Calculated properties

Task: estimate the transition-state theory on r2SCAN+rVV10 result for the reaction O-H* + MoO2Cl2 → O-MoO2Cl* + HCl at a full inhibitor layer of butyl(dimethylamino)dimethylsilane (bound by SiMe2(nBu)(NMe2) + H* → SiC6H15* + C2H7N; 2.1 per nm²) on amorphous SiO2 with 4.1 OH per nm² (1.45 nm² cell, gas at 10 Pa) (remark: not checked against measurements; one patch of a glass that a learned potential made; the slab has a lower form; with estimated vibrations).
Answer: Arrhenius activation energy of the surface reaction starting from the adsorbed state at 400 °C 0.85 eV, log10 of the pre-exponential factor for the reaction from the adsorbed state in s⁻¹ at 400 °C 12.3, log10 of the surface reaction rate constant relative to the adsorbed state, k in s⁻¹, T = 400 °C 5.9, base-10 logarithm of the reverse rate coefficient in s⁻¹ at 400 °C 10.4 and base-10 logarithm of the reactive sticking coefficient, 400 °C -7.6